Calculated properties

Cd<sub>2</sub>ZnCl<sub>6</sub> (space group P-3m1, No. 164), +3% uniaxial strain along [11-20] | GLLB-SC | electron effective mass m*: 0.43 m_e
HfWO5 (space group C2), +3.6% biaxial strain in the (100) plane | PBEsol | electron effective mass m*: 1.88 m_e
Ba<sub>2</sub>CaTi<sub>3</sub>O<sub>9</sub> (space group P4/mmm, No. 123) | LDA | electron effective mass m*: 0.56 m_e
InGa<sub>3</sub>Al<sub>2</sub>N<sub>6</sub> (space group P3m1, No. 156), +2.25% biaxial strain in the (0001) plane | PBE+D3 | electron effective mass m*: 0.17 m_e
GaScBN<sub>3</sub> (space group P3m1, No. 156), on the lattice of GaAlBN3 | r2SCAN | electron effective mass m*: 0.86 m_e
SrPbTi<sub>2</sub>O<sub>6</sub> (space group Imm2, No. 44), +3% uniaxial strain along [001] | PBE | electron effective mass m*: 0.93 m_e
Ba<sub>2</sub>ZrTiO<sub>6</sub> (space group Amm2, No. 38) | PBEsol | electron effective mass m*: 0.67 m_e
Pb<sub>8</sub>S<sub>2</sub>Se<sub>3</sub>Te<sub>3</sub> (space group Pmm2, No. 25), +2% uniaxial strain along [001], other dimensions held | PBE (remark: doubtful) | electron effective mass m*: 1.47 m_e
VF2 (space group P42/mnm), +1% biaxial strain in the (001) plane | mBJ | electron effective mass m*: 1.75 m_e
ordered AlP<sub>0.2</sub>As<sub>0.8</sub> (space group R3m, No. 160), -1% biaxial strain in the (0001) plane | vdW-DF-cx | electron effective mass m*: 0.32 m_e
MgGeN<sub>2</sub> (space group R-3m, No. 166) | PBE | electron effective mass m*: 0.39 m_e
YIn2AlO6 (space group R3) | SCAN | electron effective mass m*: 0.32 m_e